Simulation summary

crystal  system  functional  remark  result
bixbyite indium sesquioxide  Ni_In defect, charge -1, spin 1, on the In site with 6 O at a mean 2.18 Å, about S6 symmetry, nucleus: O with 4 In at 2.13 to 2.23 Å, 4.55 Å from the atom with the most spin, mean of 6 alike  r²SCAN on HSE06 geometries  -  oxygen-17 quadrupole coupling constant (QCC) 1.46 MHz; atomic spin population (Voronoi partitioning) 0.002 electrons
the gas-phase ion-pair formation e⁻ + ClO2F → ClOF⁺ + O⁻ + e⁻  -  PBE0-D3(BJ)//ωB97X-D3(BJ)  not checked against measurements  thermochemical onset at 0 K 12.33 eV